With r2SCAN+rVV10//rev-vdW-DF2, we obtain for RhCl(PF3)2* + Al* → Rh(PF3)2* + AlCl* over Rh(211) at an Al precoverage of 5.6 per nm² (1.78 nm² cell) (remark: the same calculation in rev-vdW-DF2 missed its lab check on clean surfaces' barriers; the clean surface was searched harder than the layer; the slab's lower magnetic state isn't used; the clean surface's cell may differ in width; the clean surface's value is doubtful) an energy of the transition state less that on the clean surface, both relative to the gas of 0.53 eV.
With RPBE//rev-vdW-DF2, we obtain for the reaction Ru(dmpd)2* → Ru(CH3C(CH)CHC(CH2)CH3)(dmpd)* + H* on Ru(0001) precovered with 7.5 O per nm² (1.59 nm² cell, dmpd: 2,4-dimethylpentadienyl) an energy of the transition state less that on the clean surface, both relative to the gas of 0.68 eV.
With r2SCAN+rVV10//rev-vdW-DF2, we obtain for CH<sub>3</sub>CH(CH<sub>3</sub>)OH* → CH<sub>3</sub>CH(CH<sub>2</sub>)OH* + H* on Mo(110) precovered with 1.7 C<sub>6</sub>H<sub>6</sub>/nm² (supercell area of 1.75 nm²) (remark: the same calculation in rev-vdW-DF2 missed its lab check on clean surfaces' barriers; the clean surface's cell may differ in width) an energy of the transition state less that on the clean surface, both relative to the gas of 0.54 eV.
With RPBE//rev-vdW-DF2, we obtain for the reaction Ir(MeCp)(cod)* → Ir(cyclo[CCH2CH2CHCHCH2CH2CH])(MeCp)* + H* on Ir(111) precovered with 3.7 N per nm² (1.61 nm² cell, cod: 1,5-cyclooctadiene) (remark: the clean surface's cell may differ in width; the clean surface's value is doubtful) an energy of the transition state less that on the clean surface, both relative to the gas of -0.67 eV.